DFT results

Crystal, Space group, Case, Theory, Result
Sn2PbSi, C2, -, MS0, D(E) averaged from about 0.2 eV below to about 0.2 eV above E_F 0.053 states/eV per atom
C15 NbCo2, Fd-3m, "+3% biaxial strain in the (001) plane, other dimensions held", r²SCAN, D(E) averaged from about 0.2 eV below to about 0.2 eV above E_F 1.612 states/eV per atom; strain energy E_s 37.80 meV/atom; mean in-plane stress σ_∥ (positive = tensile) 14.93 GPa
In₂Ru, Fddd, -, r2SCAN+rVV10, D(E) averaged from about 0.2 eV below to about 0.2 eV above E_F 0.114 states/eV per atom
C₅Sn₃, P4̄3m, -, DFT-LDA, D(E) averaged from about 0.2 eV below to about 0.2 eV above E_F 0.140 states/eV per atom